Calculated properties

- Ag2CuGeS4(101) slab (space group I-4, No. 82), S-terminated, with Cu beneath and, on the other side, Ag-terminated, with S beneath: r2SCAN surface energy averaged over both terminations 0.41 J/m2, average isotropic surface stress (positive = tensile) -0.1 N/m
- FeGa3 (space group P42/mnm, No. 136), H interstitial: r2SCAN with HSE06 band edges (remark: further charges may be stable) E(−1/+1) - E_VBM 0.82 eV, E_CBM - E(−1/+1) 0.16 eV
- anatase TiO2, N-Y pair (N_O–Y_Ti): HSE06 (remark: N_O–Y_Ti(+6) may not be converged; the host may rearrange around N_O–Y_Ti(+6); the host may rearrange around N_O(+7); N_O(+7) may not be converged) complex binding energy for (N_O–Y_Ti)^{+6} from N_O^{+7} + Y_Ti^{-1} (positive if bound) -0.09 eV
- AgRu(SO4)2(001) slab (space group C2/m, No. 12), terminated by half a layer of Ag, with O beneath: r2SCAN scalar surface stress ½ Tr f (positive if tensile) -0.1 N/m